DFT results

| formula | system | method | remark | result |
|---|---|---|---|---|
| bare Mo(110) | reaction Mo(PhEt)2 → C16H19Mo* + H* (by C-H scission; Mo(PhEt)2 = bis(ethylbenzene)molybdenum) at a full inhibitor layer of acetylacetone (enol) (bound by Hacac → C5H7O2* + ½ H2; 3.3 per nm²), 1.54 nm² cell, gas at 10 Pa | transition-state theory on optB88-vdW//r²SCAN+rVV10 | not checked against measurements; assumes that the H is carried off; with estimated vibrations | log10 of the net rate per site in s⁻¹, ignoring competing reactions (150 °C) -17.2; log10 of the net rate per site in s⁻¹, ignoring competing reactions (250 °C) -14.4; log10 of the net rate per site in s⁻¹, ignoring competing reactions (350 °C) -12.4 |
| SiOCH, modeled as methylated amorphous SiO2 with 2.8 Si-CH3 and 1.4 OH per nm² | reaction O-H* + AlCl3 → O-AlCl2* + HCl at a full inhibitor layer of (dimethylamino)trimethylsilane (bound by SiMe3(NMe2) + H* → SiC3H9* + C2H7N; 0.7 per nm²), 1.45 nm² cell, gas at 10 Pa | transition-state theory on ωB97M-V//r²SCAN+rVV10 | not checked against measurements; from a constrained structure, not a true saddle; one patch of a glass that a learned potential made; the slab may have a lower form; with estimated vibrations | log10 of the net rate per site in s⁻¹, ignoring competing reactions (150 °C) -8.4; log10 of the net rate per site in s⁻¹, ignoring competing reactions (250 °C) -6.2; log10 of the net rate per site in s⁻¹, ignoring competing reactions (350 °C) -5.2 |
| amorphous Si3N4, surface groups: 4.3 NH2/nm² + 4.3 NH/nm² | reaction N-H* + MoO2Cl2 → N-MoO2Cl* + HCl at a full inhibitor layer of butylamine (bound by BuNH2 → C4H11N*; 1.7 per nm²), less one molecule per cell,, 1.16 nm² cell, gas at 10 Pa | transition-state theory on HSE06-D3(BJ)//r²SCAN+rVV10 | not checked against measurements; from a constrained structure, not a true saddle; its edge-sharing tetrahedra may be unusually reactive; one patch of a glass that a learned potential made; the products lie above the transition state; the slab has a lower form; with estimated vibrations | log10 of the net rate per site in s⁻¹, ignoring competing reactions (250 °C) 4.2; log10 of the net rate per site in s⁻¹, ignoring competing reactions (400 °C) 4.2; log10 of the net rate per site in s⁻¹, ignoring competing reactions (550 °C) 4.1 |
| Cu2O(100) with 5.6 bridging OH/nm² (model of native copper oxide) | reaction O-H* + Mo(NtBu)2(NMe2)2 → O-Mo(NtBu)2(NMe2)* + HNMe2 (Mo(NtBu)2(NMe2)2 = bis(tert-butylimido)bis(dimethylamido)molybdenum), 1.43 nm² cell, gas at 10 Pa | transition-state theory on HSE06-D3(BJ)//r²SCAN+rVV10 | r2SCAN+rVV10 missed its lab check on sticking probabilities | log10 of the net rate per site in s⁻¹, ignoring competing reactions (150 °C) 4.1; log10 of the net rate per site in s⁻¹, ignoring competing reactions (250 °C) 3.8; log10 of the net rate per site in s⁻¹, ignoring competing reactions (350 °C) 2.4; log10 of the net rate per site in s⁻¹, ignoring competing reactions (450 °C) 1.3 |
| clean W(110) surface | reaction C4H7O* → C3H7* + CO* at a full inhibitor layer of butanoic acid (bound by nPrCOOH → C4H7O* + O* + ½ H2; 4.0 per nm²), 1.48 nm² cell | transition-state theory on optB88-vdW//r²SCAN+rVV10 | r2SCAN+rVV10 missed its lab check on layers' densities and losses; faster ways of decomposing weren't searched; the product can fall back, so it assumes a further step that takes 1 s; the products may lie far above their lowest places | log10 of the net rate per site in s⁻¹, ignoring competing reactions (150 °C) -19.6; log10 of the net rate per site in s⁻¹, ignoring competing reactions (250 °C) -15.9; log10 of the net rate per site in s⁻¹, ignoring competing reactions (350 °C) -13.3; log10 of the net rate per site in s⁻¹, ignoring competing reactions (450 °C) -11.5 |
| bare TiN(100) surface | reaction [C4H10O3Si]H* + MoO2Cl2 → [C4H10O3Si]MoOCl2(OH)* at a full inhibitor layer of butyltrihydroxysilane (bound by Si(nBu)(OH)3 → SiC4H11O3* + ½ H2; 5.6 per nm²), less one molecule per cell,, 1.78 nm² cell, gas at 10 Pa | transition-state theory on r²SCAN+rVV10 | not checked against measurements; from a constrained structure, not a true saddle; the product can fall back, so it assumes a further step that takes 1 s; the rate leaves out the wait in a deeper state, so may be far too fast; the top may be a constrained point on the way into the layer; with estimated vibrations | log10 of the net rate per site in s⁻¹, ignoring competing reactions (250 °C) 3.5; log10 of the net rate per site in s⁻¹, ignoring competing reactions (400 °C) 0.5; log10 of the net rate per site in s⁻¹, ignoring competing reactions (550 °C) -2.2 |
| clean Ru(0001) surface | reaction HfCp(NMe2)3 → C11H22HfN3* + H* (by C-H scission; HfCp(NMe2)3 = (cyclopentadienyl)tris(dimethylamido)hafnium) at a full inhibitor layer of isopropanol (bound by iPrOH → C3H7O* + ½ H2; 3.8 per nm²), less one molecule per cell,, 1.57 nm² cell, gas at 10 Pa | transition-state theory on rev-vdW-DF2//r²SCAN+rVV10 | not checked against measurements; an unconfirmed saddle; assumes that the H is carried off; the inhibitors move aside, over an unknown barrier; with estimated vibrations | log10 of the net rate per site in s⁻¹, ignoring competing reactions (150 °C) 0.5; log10 of the net rate per site in s⁻¹, ignoring competing reactions (250 °C) -0.9; log10 of the net rate per site in s⁻¹, ignoring competing reactions (350 °C) -1.9 |
| clean Cu(111) surface | reaction C5H7O2* + H2O → Hacac + OH* at a full inhibitor layer of acetylacetone (enol) (bound by Hacac → C5H7O2* + ½ H2; 2.7 per nm²), 1.48 nm² cell, gas at 10 Pa | transition-state theory on rev-vdW-DF2//r²SCAN+rVV10 | r2SCAN+rVV10 missed its lab check on layers' densities and losses; an upper limit; from a constrained structure, not a true saddle; includes a rearrangement of the surface; with estimated vibrations | log10 of the net rate per site in s⁻¹, ignoring competing reactions (150 °C) 1.1; log10 of the net rate per site in s⁻¹, ignoring competing reactions (250 °C) 1.9; log10 of the net rate per site in s⁻¹, ignoring competing reactions (350 °C) 2.4; log10 of the net rate per site in s⁻¹, ignoring competing reactions (450 °C) 2.7 |